Simulation summary

HISS gives a near-interface C dangling bond (three C–Si back bonds) in model 4 of polar-face 4H-SiC/SiO2 after H addition (at a depth of 0.9 Å in 4H-SiC, measured from interface 2 between its C face (000-1) and SiO2) (remark: one site in one model; a lower structure may be missing; the same calculation in HSE06 missed its lab check) a H binding energy at fixed charge state q = 0 (free-atom reference, positive = bound) of 4.44 eV, an energy released on capture of an isolated hydrogen atom from vacuum (EF − EV = 0 in 4H-SiC) of 4.44 eV, a binding energy with respect to free atomic hydrogen for a mid-gap Fermi level in 4H-SiC (positive means favourable) of 4.44 eV and a BE w.r.t. free H atom (positive = bound, EF at 4H-SiC CB edge) of 2.95 eV.